DFT results

We ran rev-vdW-DF2 on adsorbed CHCHO on Rh(211) (remark: this method missed its lab check) and found that its formation energy (gas-phase references: CH₄, H₂O, H₂) is 1.97 eV. When BH adsorbed on Ni(111) is calculated with optB88-vdW//rev-vdW-DF2 (remark: the same calculation in rev-vdW-DF2 missed its lab check), the formation energy referenced to gas-phase BH₃ and H₂ is -1.39 eV. We ran HISS on one Cl atom replacing one O atom in a-InGaZnO₄ at a reduced density of 5.53 g/cm³ (site average, EF at the conduction-band edge, referenced to ½Cl₂ and ½O₂) (remark: a learned potential made the glass; not checked against measurements; some of its traps are shallow in r2SCAN, and may ionise in a larger cell) and found that its defect formation energy E^f[X^q] for q = -1 is 2.29 eV. We ran RPBE//rev-vdW-DF2 on Mo(PhEt) adsorbed on Mo(111) (PhEt: ethylbenzene) (remark: the same calculation in rev-vdW-DF2 missed its lab check) and found that its energy of formation from Mo(s), CH₄(g) and H₂(g) is 7.48 eV. We ran rev-vdW-DF2 on atomic Ti adsorbed on N/Ti-terminated TiN(100) (remark: this method missed its lab check) and found that its E_f vs. bulk Ti is 2.10 eV. When CH3NCH adsorbed on Al/Rh-terminated RhAl(110) is calculated with optB88-vdW//rev-vdW-DF2 (remark: the same calculation in rev-vdW-DF2 missed its lab check), the formation energy (gas-phase references: CH₄, NH₃, H₂) is 1.91 eV. We ran HISS on interstitial O near the interface of amorphous Al2O3 on bixbyite In2O3(001) (1.9 Å into the amorphous Al2O3 from interface 2, bonded to 2 Al + 1 In at charge +2, bonded to 4 Al at charge -2, Fermi level at the VBM of bixbyite In2O3, against O2 molecules) (remark: one site in one model; not checked against measurements) and found that its E^f (q = -2) is 7.28 eV. When fluorine interstitial (F_i) in amorphous In-Zn oxide with In:Zn = 1:2 (fluoride site in the -1 state, F bound to 3 Zn (1.97, 2.05, 2.40 Å), EF at the CB edge, vs. ½F₂) is calculated with DD-PBE0 (remark: a learned potential made the glass; not checked against measurements; one site in one model), the defect formation energy E^f[X^q] for q = -1 is -3.14 eV. When Ru(CH2)Cp(CO)2 adsorbed on Ru(0001) is calculated with optB88-vdW//rev-vdW-DF2 (remark: the same calculation in rev-vdW-DF2 missed its lab check; some starts fell apart, so it may be short-lived), the formation energy referenced to solid Ru and gas-phase CH₄, H₂O and H₂ is 7.69 eV. We ran RPBE//rev-vdW-DF2 on Ni(PF₃)₂ adsorbed on NiSi(111) exposing both Ni and Si atoms (remark: the same calculation in rev-vdW-DF2 missed its lab check) and found that its formation energy referenced to solid Ni and gas-phase HF, PH₃ and H₂ is -3.54 eV. We ran HISS on near-interface V_O, monoclinic HfO₂(001) on amorphous SiO₂ (1.9 Å into the amorphous SiO2 from interface 2, at a site bonded to 2 Si, Fermi level at the VBM of monoclinic HfO2, against O2 molecules) (remark: one site in one model; a nearby site is lower; a lower state of another sort isn't counted; not checked against measurements) and found that its E^f (q = +2) is -0.73 eV. When oxygen vacancy near the Al₂O₃/GaN(0001) interface (1.1 Å into the amorphous Al2O3 from interface 1, the Ga face, (0001), of GaN against Al2O3, at a site bonded to 2 Al + 1 Ga, Fermi level at the VBM of GaN, against O2 molecules) is calculated with DFT-r2SCAN (remark: one site in one model; not checked against measurements), the E^f (q = 0) is 5.97 eV. We ran r2SCAN+rVV10//rev-vdW-DF2 on CCHCHCCHC* on Si-terminated TiSi₂(021) (C49 phase, cell with a < c < b) (remark: the same calculation in rev-vdW-DF2 missed its lab check) and found that its formation energy referenced to gas-phase CH₄ and H₂ is 7.88 eV. When O interstitial in amorphous In-Ga-Zn-O (In:Ga:Zn = 4:2:3) (at a site where it rests at charge 0 as a peroxide ion, with O bonded to In at 2.12 Å, In at 2.20 Å, In at 2.55 Å, and O bonded to Zn at 1.94 Å, In at 2.18 Å, Ga at 2.23 Å, Fermi level at the conduction band minimum, against ½O2) is calculated with HISS (remark: a learned potential made the glass; not checked against measurements, and a related check on crystals missed; one site in one model; includes a lasting rearrangement of the glass), the defect formation energy E^f[X^q] for q = -2 is -1.72 eV. When AlCpCl adsorbed on Al-terminated γ-TiAl(110) is calculated with optB88-vdW//rev-vdW-DF2 (remark: the same calculation in rev-vdW-DF2 missed its lab check; some starts fell apart, so it may be short-lived), the formation energy referenced to solid Al and gas-phase CH₄, HCl and H₂ is 2.95 eV. When CH₃N(CH₂)CHC(CH₂)O on Ni-terminated delta-Ni₂Si(100) (axes b < a < c) is calculated with rev-vdW-DF2 (remark: this method missed its lab check), the ΔE_form (ref. CH₄(g), H₂O(g), NH₃(g), H₂(g)) is 4.86 eV. When a missing Ta atom in amorphous TaB₂ (averaged over sites) is calculated with DFT-r2SCAN (remark: not checked against measurements; a learned potential made the glass; sites were chosen for an easy hop of the host's atom), the energy of formation with respect to bulk Ta is 2.41 eV. We ran HISS on amorphous indium gallium oxide (1:2 In:Ga) with one O replaced by N (at an O site with original Ga–O bond lengths of 1.87, 1.88 and 2.04 Å, EF at the CBM, referenced to ½N₂ and ½O₂) (remark: a learned potential made the glass; not checked against measurements, and a related check on crystals missed; a single hole may be bound too weakly; one site in one model) and found that its defect formation energy E^f[X^q] for q = 0 is 4.41 eV. We ran optB88-vdW//rev-vdW-DF2 on PF adsorbed on CoAl(110) exposing both Al and Co atoms (remark: the same calculation in rev-vdW-DF2 missed its lab check) and found that its formation energy (gas-phase references: HF, PH₃, H₂) is -1.94 eV. We ran DD-PBE0 on amorphous indium gallium oxide (3:1 In:Ga) with one O replaced by Cl (for EF at the conduction band minimum and ½Cl₂ and ½O₂ reservoirs, at the oxygen site formerly bound to gallium at 1.81 and 1.99 Å and indium at 2.10 Å) (remark: a learned potential made the glass; not checked against measurements; one site in one model) and found that its defect formation energy E^f[X^q] for q = +1 is 2.53 eV. We ran HISS on N on O's site in amorphous In-Zn oxide (In:Zn = 2:1) (at an O site originally bonded to In at 2.05 Å, In at 2.10 Å, In at 2.20 Å, In at 2.34 Å, Fermi level at the conduction band minimum, against ½N2 and ½O2) (remark: a learned potential made the glass; not checked against measurements, and a related check on crystals missed; a single hole may be bound too weakly; one site in one model) and found that its defect formation energy E^f[X^q] for q = 0 is 5.28 eV. When AlH(N(CH3)3) adsorbed on Cu(111) is calculated with RPBE//rev-vdW-DF2 (remark: the same calculation in rev-vdW-DF2 missed its lab check; some starts fell apart, so it may be short-lived), the formation energy referenced to solid Al and gas-phase CH₄, NH₃ and H₂ is 2.80 eV. When Mo((CH3)3CN) adsorbed on Si-terminated hexagonal MoSi2(10-11) is calculated with optB88-vdW//rev-vdW-DF2 (remark: the same calculation in rev-vdW-DF2 missed its lab check), the formation energy referenced to solid Mo and gas-phase CH₄, NH₃ and H₂ is 2.15 eV. We ran rev-vdW-DF2 on atomic O adsorbed on Al-terminated Al3Ta(110) (remark: this method missed its lab check) and found that its formation energy referenced to gas-phase H₂O and H₂ is -1.56 eV. When CH₂CNCH₂ on the Si-terminated IrSi(011) surface (axes b < a < c) is calculated with rev-vdW-DF2 (remark: this method missed its lab check), the formation energy (gas-phase references: CH₄, NH₃, H₂) is 3.62 eV. When near-interface V_Si in a SiO₂/Si₀.₇₅Ge₀.₂₅(110) stack (Si₀.₇₅Ge₀.₂₅ strained to Si) (4.5 Å into the Si0.75Ge0.25 from interface 2, at a site bonded to 1 Ge + 3 Si, Fermi level at the VBM of Si0.75Ge0.25, against Si) is calculated with DFT-r2SCAN (remark: one site in one model; a nearby site is lower; a lower state of another sort isn't counted; not checked against measurements), the E^f (q = -2) is 4.29 eV. When the SiH₃ adsorbate on a Sc/Si-terminated ScSi(010) slab (bulk axes c < a < b) is calculated with optB88-vdW//rev-vdW-DF2 (remark: the same calculation in rev-vdW-DF2 missed its lab check), the formation energy referenced to gas-phase SiH₄ and H₂ is -1.01 eV. When Co(cyclo[C(CHCH3)CHCHCHCH])(EtCp) adsorbed on Si-terminated CoSi2(111) is calculated with r2SCAN+rVV10//rev-vdW-DF2 (remark: the same calculation in rev-vdW-DF2 missed its lab check), the energy of formation from Co(s), CH₄(g) and H₂(g) is 14.72 eV. When NH2 adsorbed on Ir(111) precovered with 13.6 F per nm² (1.03 nm² cell) is calculated with rev-vdW-DF2 (remark: this method missed its lab check on clean surfaces), the formation energy referenced to gas-phase NH₃ and H₂ is -1.25 eV and the change in adsorbate binding energy from the clean surface (positive = weakened, negative = strengthened) is -0.74 eV. When V_O near the SiO₂/GaN interface on the polar faces of GaN (a-SiO₂/GaN(0001̄) N-face, interface 2, 5.9 Å into the a-SiO₂, site bonded to 2 Si, EF = E_VBM(GaN), O₂ molecule reference) is calculated with HISS (remark: one site in one model; includes a wider rearrangement of the stack; not converged with the cell's size; not checked against measurements), the E^f (q = +2) is 0.77 eV and the E^f (q = +1) is 3.84 eV. We ran DFT-r2SCAN on a-InGaZnO (In:Ga:Zn = 3:1:2) with one O atom replaced by N (O site with d(O–Ga) = 1.85 Å, d(O–Zn) = 2.02, 2.05 Å and d(O–In) = 2.11 Å in the defect-free cell, εF at CBM, μ = ½E(N₂) and ½E(O₂)) (remark: a learned potential made the glass; not checked against measurements, and a related check on crystals missed; a single hole may be bound too weakly; one site in one model) and found that its defect formation energy E^f[X^q] for q = 0 is 4.73 eV. When CCC adsorbed on Al₃Sc(111) exposing both Al and Sc atoms is calculated with rev-vdW-DF2 (remark: this method missed its lab check), the formation energy referenced to gas-phase CH₄ and H₂ is 5.00 eV.